DFT results

At the r2SCAN on r2SCAN+rVV10 geometries level, a Ga atom (in C2H6GaO; bonded to O and C, and to 2 O of the surface) of the adsorbed product of the step O-GaEt2* + H2O → O-GaEt(OH)* + C2H6 (earlier: GaEt3 binds at O-H and loses Et as C2H6) on surface-hydroxylated bixbyite-structured In2O3(111) bearing 3.4 bridge-bonded OH per nm² (areal coverage of 0.56 per square nanometer) (remark: the product may have lower forms) shows a Bader charge of Ga (ground state) of 1.65 e, a Bader charge of Ga (with the core hole, counting its charge) of 2.00 e and an adsorbate's gain of Bader electrons with the core hole (which overstates the charge transfer) of 0.30.
At the r2SCAN on r2SCAN+rVV10 geometries level, a surface Ga atom (bonded to 3 N, and to C of the adsorbate; 0.1 Å below the adsorbate-free surface's top heavy atom) beside intact adsorbed hexafluoroacetylacetone (enol) on bare GaN(10-10) (coverage 1.01 per nm²) (remark: at best metastable, as a reacted form is lower) shows a Bader charge of Ga (ground state) of 1.54 e and a Bader charge of Ga (with the core hole, counting its charge) of 1.80 e.